DFT results

crystal, space group, theory, result
ScTiC, Pmmn, r²SCAN, D_calc 3.81 g cm⁻³; E_coh 6.11 eV/atom; Fermi-level density of states 0.706 per eV per atom
MnFe2Sn3, Cmmm, r²SCAN, D_calc 7.73 g cm⁻³
GdV3O6, C2/m, r²SCAN, D_calc 5.60 g cm⁻³; formation energy ΔEcp relative to the most competing phases 59 meV atom⁻¹; E_coh 6.40 eV/atom
elpasolite Cs2LiLuCl6, -, r2SCAN+rVV10, D_calc 4.01 g cm⁻³; formation energy ΔEcp relative to the most competing phases -27 meV atom⁻¹; E_coh 4.08 eV/atom